DFT results

| crystal | symmetry | system | theory | work function Φ [eV] |
|---|---|---|---|---|
| (101̄0)-oriented hexagonal Sc₄TlN₃ surface | P6₃/mmc, hexagonal | - | DFT-r2SCAN | 3.04 |
| B19 WIr | Pmma | (100) surface | DFT-r2SCAN | 4.99 |
| β-ZrSi | Cmcm | (111) surface | DFT-r2SCAN | 4.12 |
| (111)-oriented monoclinic La₅B₂N₆ surface | C2/m, monoclinic | - | DFT-r2SCAN | 1.72 |